According to rev-vdW-DF2, the reaction Ru(CH3C(O)CHC(CH2)O)(acac)2* → Ru(acac)2* + CH3C(O)CHC(CH2)O* on Ru(10-15) (acac: acetylacetonate) (remark: this method puts whole depositions too far uphill) has a reaction energy (each species adsorbed separately) of -1.15 eV.